DFT results

SiHOH* fragmentation step giving OH* + SiH* on an Ru(0001) slab; rev-vdW-DF2 (remark: not checked against measurements; a bond is so stretched that an adsorbate may be little more than its pieces); ΔE_rxn (species adsorbed separately): 0.84 eV
SiO2(101) (α-cristobalite, NH2 coverage 4.9 nm⁻²), reaction aniline → NHPh* + H* (by N-H scission, opening one of the surface's Si-O bonds), slab cell with a surface area of 1.63 nm²; r2SCAN+rVV10 (remark: not checked against measurements; the slab has a lower form; the surface is metastable, as it has a lower form); ΔE, separated reactants → adsorbed products: 0.76 eV
Cu2O(100) with 5.6 bridging OH per nm² (a model of copper's native oxide), carrying the product of O-H* + Ru(PhEt)(Et-chd) → O-Ru(PhEt)(Et-chd·H)*, reaction Ru(PhEt)(Et-chd·H)* + H2 → RuH(PhEt)* + Et-chd·H2, slab cell with a surface area of 1.43 nm²; HSE06-D3(BJ)//r2SCAN+rVV10 (remark: not checked against measurements; the gaseous product is hardly bound there; the path was followed in a higher electronic state); ΔE, separated reactants → adsorbed products: -0.04 eV
clean Ge(001)-(2×1) apart from the reaction site, reaction H* + H* → H2(g) (recombinative desorption) at the two atoms of one dimer (Ge-H and Ge-H), lateral cell area of 2.56 nm²; HSE06-D3(BJ)//r2SCAN+rVV10 (remark: not checked against measurements; other bonds change too; the surface rearranged as it relaxed); reaction energy to the separated products: 1.20 eV; reaction energy, final state = products on the surface before desorption: 1.10 eV; E_des (product): 0.10 eV
amorphous TiO2 surface with an OH density of 4.1 nm⁻², reaction SiMe3(NMe2) → SiC5H15N(H)* (in which the surface's O-H bond parts, with what it took from the surface in brackets; SiMe3(NMe2) = (dimethylamino)trimethylsilane), slab cell with a surface area of 1.46 nm²; ωB97M-V//r2SCAN+rVV10 (remark: not checked against measurements; one patch of a glass that a learned potential made); ΔE, separated reactants → adsorbed products: -1.65 eV
H-covered Si(001)-2×1, with its top layer of Ge, reaction H* + H* → H2(g) (recombinative desorption) at the two atoms of one dimer (Ge-H and Ge-H), lateral cell area of 2.36 nm²; RPBE//r2SCAN+rVV10 (remark: not checked against measurements); reaction energy to the separated products: 1.01 eV; reaction energy, final state = products on the surface before desorption: 1.03 eV; E_des (product): -0.02 eV
the reaction RuCl4* + AlH2* → AlH2Cl* + RuCl3* on Al-terminated RuAl(100); rev-vdW-DF2 (remark: this method puts whole depositions too far uphill; a bond is so stretched that an adsorbate may be little more than its pieces); ΔE_rxn (species adsorbed separately): -0.42 eV
otherwise hydrogen-covered silicon (001)-(2×1) surface, reaction B2H6(g) → BH3* + BH3(g) (dissociative adsorption; one BH3 stays on the Si atom) at the two atoms of one dimer (bare Si and bare Sb), lateral cell area of 2.36 nm²; HSE06-D3(BJ)//r2SCAN+rVV10 (remark: not checked against measurements; other bonds change too; the surface rearranged as it relaxed); reaction energy with both reactants and products at infinite separation: 1.25 eV
the reaction HCl* + O* → OH* + Cl* on Si-terminated CoSi2(111); rev-vdW-DF2 (remark: not checked against measurements); ΔE_rxn (species adsorbed separately): -1.29 eV
H elimination from cyclo[CH2CH2CHCHCH]* to give CpH* and H* on the Ni/Si-terminated (111) facet of NiSi; RPBE//rev-vdW-DF2 (remark: not checked against measurements); ΔE_rxn (species adsorbed separately): 0.45 eV
the reaction CH* → C* + H* on Si-terminated tetragonal MoSi2(112); rev-vdW-DF2 (remark: not checked against measurements; the surface itself rearranges); ΔE_rxn (species adsorbed separately): 0.95 eV
reaction MoCp2* → Mo(cyclo[CCHCHCHCH])(Cp)* + H* on Mo(321); r2SCAN+rVV10//rev-vdW-DF2 (remark: this method puts whole depositions too far uphill); ΔE_rxn (species adsorbed separately): -0.56 eV
loss of one O atom from adsorbed CF2O to the Ir(111) surface, leaving CF2* and O*; RPBE//rev-vdW-DF2 (remark: not checked against measurements); ΔE_rxn (species adsorbed separately): 0.03 eV
bare Cu(111), reaction SiPh(OMe)3 → C9H13O3Si* + H* (by C-H scission; SiPh(OMe)3 = trimethoxy(phenyl)silane), 1.48 nm² cell; optB88-vdW//r2SCAN+rVV10 (remark: not checked against measurements); ΔE, separated reactants → adsorbed products: -0.25 eV
I elimination from adsorbed cyclo[CH(SiI3)CHCHCHCH] to adsorbed cyclo[CH(SiI2)CHCHCHCH] plus adsorbed I on the Si-terminated TaSi2(10-12) surface; RPBE//rev-vdW-DF2 (remark: not checked against measurements; the surface itself rearranges); ΔE_rxn (species adsorbed separately): -0.80 eV
reaction Al(N(CH3)2)2(iPr-amd)* → Al(N(CH3)2)2* + iPr-amd* on Al/Co-terminated CoAl(110), iPr-amd: N,N'-diisopropylacetamidinate; optB88-vdW//rev-vdW-DF2 (remark: this method puts whole depositions too far uphill); ΔE_rxn (species adsorbed separately): -0.33 eV
amorphous Si3N4 with 4.3 NH2 and 4.3 NH per nm², reaction [C3H4F3S]* + MoCl5 → Cl* + [C3H4F3S]MoCl4 at a full inhibitor layer of CF3C2H4SH (bound by CF3C2H4SH + NH2* → C3H4SF3* + NH3; 3.4 per nm²), 1.16 nm² cell; optB88-vdW//r2SCAN+rVV10 (remark: not checked against measurements; its edge-sharing tetrahedra may be unusually reactive; one patch of a glass that a learned potential made; the separated products may be too high; the slab has a lower form); reaction energy to the fully separated products, referenced to the separated reactants: -0.22 eV
4H-SiC(0001) with all other sites capped by H, reaction SiH2(g) → SiH2* (addition to dangling bonds; one Si atom bonds to the bare site) at a bare Si atom, H on an adjacent Si, 0.98 nm² surface cell; HSE06-D3(BJ)//r2SCAN+rVV10 (remark: not checked against measurements; a structure isn't fully relaxed); E_rxn (product vs. separated reactants): -2.98 eV
Al(C2H5)I* → Al(C2H5)* + I* step on the Al-terminated γ-TiAl(110) slab; optB88-vdW//rev-vdW-DF2 (remark: this method puts whole depositions too far uphill); ΔE_rxn (species adsorbed separately): 0.04 eV
elementary step COH* → CO* + H* on the Ru/Si-terminated (110) surface of RuSi in the CsCl structure type; r2SCAN+rVV10//rev-vdW-DF2 (remark: not checked against measurements); ΔE_rxn (species adsorbed separately): -1.32 eV
clean (001) surface of C54-TiSi2, reaction RuCpEt(CO)2 → C9H9O2Ru* + H* (by C-H scission; RuCpEt(CO)2 = dicarbonyl(cyclopentadienyl)(ethyl)ruthenium), slab cell with a surface area of 1.57 nm²; rev-vdW-DF2//r2SCAN+rVV10 (remark: not checked against measurements; the product is barely a minimum; the slab has a lower form); ΔE, separated reactants → adsorbed products: -1.84 eV
the reaction SiCl2I* → SiClI* + Cl* on Si-terminated NbSi2(10-12); rev-vdW-DF2 (remark: not checked against measurements); ΔE_rxn (species adsorbed separately): -0.30 eV
amorphous Al2O3 surface with an OH density of 7.2 nm⁻², reaction AlMe3 → AlMe2* + Me* (AlMe3 = trimethylaluminium) at a full inhibitor layer of (dimethylamino)trimethylsilane (bound by SiMe3(NMe2) + H* → SiC3H9* + C2H7N; 2.7 per nm²), slab cell with a surface area of 1.11 nm²; optB88-vdW//r2SCAN+rVV10 (remark: not checked against measurements; one patch of a glass that a learned potential made; the slab has a lower form); ΔE, separated reactants → adsorbed products: 0.03 eV
clean platinum (111) surface, reaction HfCl4 → HfCl3* + Cl* at a full inhibitor layer of trimethoxy(propyl)silane (bound by Si(nPr)(OMe)3 → SiC6H15O3* + ½ H2; 1.8 per nm²), slab cell with a surface area of 1.67 nm²; rev-vdW-DF2//r2SCAN+rVV10 (remark: not checked against measurements); ΔE, separated reactants → adsorbed products: -0.84 eV